Simulation summary

[PBEsol] TbY2Si6 [R-3m] (remark: not the ground state): bulk modulus B_0 = 92 GPa
[AM05] NbNi2Al [P4/mmm]: heat of formation = -0.45 eV atom⁻¹
[PET-OMat-S (machine-learned potential)] Sc4IrZn3 [P4/mmm] (remark: without LO-TO splitting): top zone-centre optical mode = 250 cm^-1
[r2SCAN] rhombohedral ordered InP₀.₂Sb₀.₈ [R3m, no. 160], ε_biax = -1.5% in the (0001) plane: strain perpendicular to the (0001) plane = 0.892 %
[LDA] orthorhombic CaSnSeTe [Pmm2, no. 25] (remark: doubtful: it includes the strain energy of another functional's geometry): heat of formation = -1.11 eV atom⁻¹
[r2SCAN+D3(BJ)] W2S3Te [Pm]: volume = 20.1 A^3/atom
[SCAN+rVV10] AuMgCuZn [F-43m]: D(E) averaged from about 0.2 eV below to about 0.2 eV above E_F = 0.252 states/eV per atom, Fermi velocity averaged over the Fermi surface = 12.96 10⁵ m/s
[HSE06] monoclinic In₆P₄SbAs [Cm, no. 8], ε_biax = +1.5% in the (010) plane: calculated direct band gap = 0.194 eV, energy difference ΔE with respect to the unstrained lattice = 5.070 meV/atom, average of the two in-plane principal stresses (tension taken as positive) = 2.001 GPa
[OFR2] orthorhombic Ta₅Sn [Cmmm, no. 65]: calculated bandgap = 0.00 eV
[HSE06] Pb2Sn2SeSTe2 [Pm] (remark: doubtful: the cells may differ in a second way, such as a distortion that only some of them made, so their differences needn't come from the stated change): ω_max(Γ) of the simulation cell = 178.2 cm^-1
[HSE12] tetragonal B₄PAsSb₂ [I4̄2m, no. 121]: calculated bandgap = 1.52 eV
[rVV10] hexagonal W₂TiMoTe₈ [P6̄m2, no. 187], -0.75% axial strain in the [112̄0] direction: minimum optical phonon frequency ω_min at the Γ point (imaginary modes negative) = 13.46 cm^-1
[r2SCAN] rhombohedral InB₄P₃As₂ [R3m, no. 160], under 6 GPa: D(E) averaged from about 0.2 eV below to about 0.2 eV above E_F = 0.141 states/eV per atom
[BLYP] tetragonal CsAgCdTe₂ [I4̄m2, no. 119]: electron effective mass m* = 0.16 m_0
[GFN1-xTB (tight binding)] rhombohedral Bi₃SbSe₂Te₄ [R3m, no. 160], +0.75% axial strain in the [11̄00] direction: energy difference ΔE with respect to the unstrained lattice = 0.221 meV/atom, σ (uniaxial, tension positive) = 0.331 GPa
[PBEsol] In2GaAl3P6 [P3m1]: reciprocal of the direction-averaged inverse hole effective mass = 0.314 m_0, shear modulus (VRH average) = 40.07 GPa, E_VRH = 102.7 GPa, C11 = 135.5 GPa, C12 = 54.48 GPa
[DD-PBE0] tetragonal ordered Sr₀.₅Ca₀.₅F₂ [P4/mmm, no. 123]: calculated bandgap = 12.23 eV
[PBEsol] Ca3AlN3 [P4/mmm]: D(E) averaged from about 0.2 eV below to about 0.2 eV above E_F = 0.373 states/eV per atom, shear modulus (VRH average) = 43.38 GPa, E_VRH = 110.1 GPa, C11 = 145.0 GPa, C12 = 37.46 GPa, C13 = 50.51 GPa
[TASK] CuZnAlSe3 [Cm]: electron effective mass m* = 0.19 m_0
[PBEsol] orthorhombic LaYMn₂Ru₂P₄ [C222, no. 21]: D(E) averaged from about 0.4 eV below to about 0.4 eV above E_F = 0.626 states/eV per atom, shear modulus (VRH average) = 95.60 GPa, E_VRH = 235.3 GPa, ω_max(Γ) of the simulation cell = 446.0 cm^-1, excess enthalpy over a mechanical mixture of I4̄m2 LaMnRuP₂ and I4̄m2 YMnRuP₂ = 12.66 meV/atom, Voigt-Reuss-Hill Poisson ratio ν_VRH = 0.231
[r2SCAN] orthorhombic TaWCN [Pmn2₁, no. 31]: EPC constant λ = 0.296, electron mean free path (EMFP) at 300 K = 8.767 nm
[HSE06] tetragonal VRhPtZn [I4̄m2, no. 119]: calculated bandgap = 0.00 eV
[HSE06+BSE] AgSnGaF6 [P3], -1.5% biaxial strain in the (0001) plane: lowest direct exciton binding energy = 2.355 eV, photon energy of the first optically allowed exciton resonance = 4.529 eV, index of refraction n at a wavelength of 589 nm accounting for electron-hole attraction = 1.866
[r2SCAN] Hf2V2C3 [I4/mmm]: heat of formation = -0.63 eV atom⁻¹